{"formula": "cubic PtRhFe₄", "sg": "F4̄3m", "case": "neutral rhodium vacancy (V_Rh), 24-atom cell, chemical potentials of the pure elements", "xc": "SevenNet-l3i5 (machine-learned potential)", "formation energy [eV]": 1.58}
{"formula": "monoclinic ordered GaTe₀.₅Se₀.₁₂₅S₀.₃₇₅", "sg": "Pm", "case": "neutral gallium vacancy (V_Ga) (site 7 of 8), 32-atom cell, chemical potentials of the pure elements", "xc": "rVV10", "remark": "doubtful", "formation energy [eV]": 1.84}